Computed values

Within r²SCAN+rVV10, a Cu (111) [Fm3̄m]/Y₂Si₂O₇ (110) [C2/m] junction (remark: this method failed a lab check: work of separation) is found to have a work of separation of 0.897 J m⁻².
GaNi on an amorphous SiO₂ substrate was studied in DFT (r2SCAN) (remark: a learned potential made the glass), where its effective work function equals 4.37 eV, its separated-electrode WF equals 4.41 eV and its unrelaxed work of separation equals 0.188 J m⁻².
Within r²SCAN+rVV10 with HSE06 band edges, a Ni₂Si (001) [Pnma]/SnNb₂O₆ (100) [C2/c] stack (remark: this method failed a lab check: a barrier's change between two metals on one substrate) is found to have an n-type barrier height of 0.914 eV and a p-type barrier height of 1.57 eV.
a BaMgF₄ (010) [Cmc2₁]/Bi₂Al₄O₉ (100) [Pbam] junction was studied in r²SCAN+rVV10, where its work of separation equals 0.765 J m⁻², its shortest interatomic distance across the interface equals 2.44 angstrom and its interface dipole potential step ΔV equals 1.51 eV.
Within r²SCAN+rVV10 with HSE06 band edges, a MgAl₂O₄ (111) [Fd3̄m]/Ba₃As₂O₈ (0001) [R3̄m] stack is found to have a valence band lineup (MgAl₂O₄ measured from Ba₃As₂O₈) of 1.26 eV and a conduction band lineup (MgAl₂O₄ measured from Ba₃As₂O₈) of 2.26 eV.
Within r²SCAN+rVV10, a CdS (101̄0) [P6₃mc]/CuInSe₂ (101) [I4̄2d] junction is found to have a work of separation of 0.624 J m⁻², a shortest interatomic distance across the interface of 2.53 angstrom and an interface dipole potential step ΔV of -0.322 eV.
a Pt (111) [Fm3̄m]/SrSi₆N₈ (100) [Imm2] junction was studied in r²SCAN+rVV10 (remark: this method failed a lab check: work of separation), where its work of separation equals 2.35 J m⁻².
Within r²SCAN+rVV10 with HSE06 band edges, P-4m2 Ga2AsP(001) [zincblende (100)] on Fm-3m BaO(100) is found to have a valence band lineup (Ga₂AsP measured from BaO) of 2.06 eV and a conduction band lineup (Ga₂AsP measured from BaO) of 0.591 eV.
Within r²SCAN+rVV10 with HSE06 band edges, a Gd₃NbO₇ (010) [Cmcm]/HfZrO₄ (001) [P1̄] [baddeleyite (001)] stack, coincidence cell 2 (remark: 4f levels left out) is found to have a valence band lineup (Gd₃NbO₇ measured from HfZrO₄) of 1.51 eV and a conduction band lineup (Gd₃NbO₇ measured from HfZrO₄) of 0.398 eV.
a ZnAl₂S₄ (111) [Fd3̄m]/RbErO₂ (0001) [R3̄m] stack was studied in r²SCAN+rVV10 with HSE06 band edges (remark: 4f levels left out), where its valence band lineup (ZnAl₂S₄ measured from RbErO₂) equals 1.25 eV and its conduction band lineup (ZnAl₂S₄ measured from RbErO₂) equals -0.428 eV.
a Ni₃S₂ (101̄1) [R32]/CaTe (100) [Fm3̄m] stack was studied in r²SCAN+rVV10 with HSE06 band edges (remark: this method failed a lab check: a barrier's change between two metals on one substrate), where its n-type barrier height equals 1.25 eV and its p-type barrier height equals 0.778 eV.
an AlInP₂ (100) [P4̄m2] [zincblende (110)]/SrV₂O₆ (001) [Pnma] stack was studied in r²SCAN+rVV10 with HSE06 band edges, where its valence band lineup (AlInP₂ measured from SrV₂O₆) equals 2.82 eV and its conduction band lineup (AlInP₂ measured from SrV₂O₆) equals 0.800 eV.
Within HSE06 with spin–orbit coupling, Si/Si0.34375Ge0.65625 on Si(001) is found to have a conduction band lineup (Si₀.₃₄₃₇₅Ge₀.₆₅₆₂₅ measured from Si) of 0.234 eV, a valence band lineup (Si measured from Si₀.₃₄₃₇₅Ge₀.₆₅₆₂₅) of -0.690 eV, a calculated bandgap of Si of 1.12 eV and a calculated bandgap of Si₀.₃₄₃₇₅Ge₀.₆₅₆₂₅ of 0.667 eV.
a Na₂PtO₂ (011) [Immm]/SnO₂ (110) [P4₂/mnm] junction, coincidence cell 4 was studied in r²SCAN+rVV10, where its work of separation equals 0.910 J m⁻², its shortest interatomic distance across the interface equals 2.18 angstrom and its interface dipole potential step ΔV equals -3.33 eV.
Within HSE06 with spin–orbit coupling, the Al₀.₆₈₇₅Ga₀.₃₁₂₅As₀.₀₆₂₅P₀.₈₁₂₅Sb₀.₁₂₅/In₀.₀₆₂₅Al₀.₄₃₇₅Ga₀.₅P heterojunction, coherently strained to (001)-oriented GaAs is found to have a conduction band lineup (In₀.₀₆₂₅Al₀.₄₃₇₅Ga₀.₅P measured from Al₀.₆₈₇₅Ga₀.₃₁₂₅As₀.₀₆₂₅P₀.₈₁₂₅Sb₀.₁₂₅) of 0.0458 eV, a valence band lineup (Al₀.₆₈₇₅Ga₀.₃₁₂₅As₀.₀₆₂₅P₀.₈₁₂₅Sb₀.₁₂₅ measured from In₀.₀₆₂₅Al₀.₄₃₇₅Ga₀.₅P) of 0.158 eV, a calculated bandgap of Al₀.₆₈₇₅Ga₀.₃₁₂₅As₀.₀₆₂₅P₀.₈₁₂₅Sb₀.₁₂₅ of 1.64 eV and a calculated bandgap of In₀.₀₆₂₅Al₀.₄₃₇₅Ga₀.₅P of 1.85 eV.
a BeTe (110) [F4̄3m]/NaCl (110) [Fm3̄m] stack, coincidence cell 3 was studied in r²SCAN+rVV10 with HSE06 band edges, where its valence band lineup (BeTe measured from NaCl) equals 4.59 eV and its conduction band lineup (BeTe measured from NaCl) equals 0.286 eV.
Within r²SCAN+rVV10, a Ti₃AlN (100) [Pm3̄m]/AlInAs₂ (001) [P4̄m2] [zincblende (100)] junction (remark: this method failed a lab check: work of separation) is found to have a work of separation of 1.94 J m⁻².
Within r²SCAN+rVV10 with HSE06 band edges, PbI2 on GaSe is found to have a conduction band lineup (PbI₂ measured from GaSe) of -0.897 eV.
I-43d Bi4Ge3O12(100) on I4/mmm K2HgO2(001) was studied in r²SCAN+rVV10, where its work of separation equals 0.428 J m⁻², its shortest interatomic distance across the interface equals 2.22 angstrom and its interface dipole potential step ΔV equals 1.40 eV.
a FeCo (110) [Pm3̄m]/OsP₂ (010) [Pnnm] junction was studied in r²SCAN+rVV10 (remark: this method failed a lab check: work of separation), where its work of separation equals 3.34 J m⁻².
Within r²SCAN+rVV10 with HSE06 band edges, a CaPtF₆ (011̄2) [R3̄]/InGaSb₂ (100) [P4̄m2] [zincblende (110)] stack is found to have a valence band lineup (CaPtF₆ measured from InGaSb₂) of -4.27 eV and a conduction band lineup (CaPtF₆ measured from InGaSb₂) of 0.261 eV.
Within HSE06 with spin–orbit coupling, Al0.4375Ga0.5625As/MgS0.5625Se0.4375 on In0.6875Al0.3125P(110) (remark: this method failed a lab check: barrier for electrons) is found to have a conduction band lineup (MgS₀.₅₆₂₅Se₀.₄₃₇₅ measured from Al₀.₄₃₇₅Ga₀.₅₆₂₅As) of 0.160 eV.
F-43m BeSe(110) on P4mm BaTiO3(100) was studied in r²SCAN+rVV10, where its work of separation equals 0.551 J m⁻², its shortest interatomic distance across the interface equals 1.49 angstrom and its interface dipole potential step ΔV equals 0.544 eV.
Within r²SCAN+rVV10, a CaF₂ (111) [Fm3̄m]/Li₃P (0001) [P6₃/mmc] junction is found to have a work of separation of 0.401 J m⁻², a shortest interatomic distance across the interface of 1.97 angstrom and an interface dipole potential step ΔV of -0.231 eV.